DFT results

r2SCAN+rVV10 run on Sb2AsTe (R-3m, no. 166) finished: E_form = 0.05 eV per atom
r2SCAN+U+rVV10 run on Rb2VI2Cl4 (I4/mmm, no. 139) finished: E_form = -1.50 eV per atom
r²SCAN run on Ca4AuIn (P2_1/m, no. 11) finished: E_form = -0.51 eV per atom
r²SCAN run on AgZrTeO6 (C2/c) finished: E_form = -1.65 eV per atom
r²SCAN run on Y3RuGa (Fmmm, no. 69) finished: E_form = -0.46 eV per atom
r2SCAN+rVV10 run on C8H22MnSi2 (P-1, no. 2) finished: E_form = -0.18 eV per atom
r²SCAN run on CsAuGa2 (Cmcm, no. 63) finished: E_form = -0.27 eV per atom
r2SCAN+U run on TlFe(PO4)2 (C2/m) finished: E_form = -2.04 eV per atom
r2SCAN+U run on FeTe2O5 (Pna2_1, no. 33) finished: E_form = -1.27 eV per atom
r2SCAN+rVV10 run on ordered W0.5Mo0.5Te1.5Se0.5 (P3m1, no. 156) finished: E_form = -0.30 eV per atom
r2SCAN+U run on Na2MnPd2O6 (C2/m) finished: E_form = -1.28 eV per atom
r²SCAN run on TaV3C2 (Imma) finished: E_form = -0.50 eV per atom